Calculated properties

Zr4GeC2As (space group P-6m2), (11-20) surface, 6.7 Å film by r²SCAN -> E<sub>surf</sub> 1.97 J/m2
InPdSr (001) (space group Pnma, orthorhombic), film 4.2 angstroms in thickness by vdW-DF-cx (remark: doubtful: it includes the strain energy of another functional's geometry) -> E<sub>surf</sub> 1.02 J/m2
Ce<sub>2</sub>LiO<sub>3</sub>H (100) (space group Immm, orthorhombic), film 3.4 angstroms in thickness by PBEsol+SOC -> E<sub>surf</sub> 0.91 J/m2
PbMgS<sub>2</sub> (100) (space group C2/m, monoclinic), film 5.6 angstroms in thickness by r2SCAN+rVV10 (remark: doubtful: it includes the strain energy of another functional's geometry) -> E<sub>surf</sub> 0.32 J/m2